Calculated properties

a-SiO₂ (4.1 OH/nm²), reaction O-H* + Ru(EtCp)2 → O-Ru(EtCp)* + EtCpH (Ru(EtCp)2 = bis(ethylcyclopentadienyl)ruthenium) at a full inhibitor layer of butyl(dimethylamino)dimethylsilane (bound by SiMe2(nBu)(NMe2) + H* → SiC6H15* + C2H7N; 2.1 per nm²), less one molecule per cell,, 1.45 nm² cell, gas at 10 Pa
functional: transition-state theory on rev-vdW-DF2//r²SCAN+rVV10
remark: not checked against measurements; an unconfirmed saddle; one patch of a glass that a learned potential made; the separated products may be too high; the slab has a lower form; with estimated vibrations
log10 of the net rate per site in s⁻¹ at 150 °C, ignoring competing reactions: -19.8
log10 of the net rate per site in s⁻¹ at 250 °C, ignoring competing reactions: -15.8
log10 of the net rate per site in s⁻¹ at 350 °C, ignoring competing reactions: -13.0